First-principles data

one-shot HSE06 on r²SCAN+rVV10 orbitals and geometries run on a free-standing (101) film of 8 cation layers cut from polar orthorhombic (Pca21) ZrO2, polar axis c, with 1 × (O replaced by N on the positive face and H⁺ added on the negative face) per 37 Å² cell (remark: this method missed its lab check; sensitive to the arrangement of H; the k-mesh can miss a band edge) finished: ionisation energy (from the bulk band edge, polarization's positive face) = 7.22 eV, ionisation energy (from the bulk band edge, polarization's negative face) = 6.77 eV
one-shot HSE06 on r²SCAN+rVV10 orbitals and geometries run on substrate-free ultrathin film of anatase-type TiO2 (parent space group I41/amd, (101) orientation, 4 cation layers), unpassivated (remark: not checked against measurements; the k-mesh can miss a band edge) finished: ionisation energy (mean of both faces) = 8.43 eV
one-shot HSE06 on r²SCAN+rVV10 orbitals and geometries run on a free-standing (101) film of 8 cation layers cut from polar orthorhombic (Pca21) HfO2, polar axis c, with 1 × (3 O replaced by 2 N) on each face per 36 Å² cell, faces named by its polarization as cut (remark: not checked against measurements; the film left that phase as it relaxed, and what it became depends on the search; the k-mesh can miss a band edge) finished: ionisation energy (polarization's positive face) = 6.07 eV, ionisation energy (polarization's negative face) = 6.06 eV, electron affinity (polarization's positive face) = 1.21 eV, electron affinity (polarization's negative face) = 1.21 eV, calculated band gap (counting any surface states) = 4.9 eV
one-shot HSE06 on r²SCAN+rVV10 orbitals and geometries run on substrate-free Hf0.5Zr0.5O2 film 6 cation layers thick, cut parallel to the (100) plane of the antipolar Pbca crystal, Miller indices referred to a 10.0 × 5.2 × 5.1 Å cell, alternating Hf and Zr planes, clean surface (remark: this method missed its lab check; the k-mesh can miss a band edge) finished: ionisation energy (from the bulk band edge, mean of both faces) = 8.60 eV